Calculated properties

1. Bi₂CoO₃(SO₄) (space group Pbcm): HSE06 hybrid DFT max abs(m) in Co atomic spheres 2.59 Bohr magnetons
2. VPO4·2H2O (space group P21/c): HSE06 hybrid DFT max abs(m) in V atomic spheres 1.55 Bohr magnetons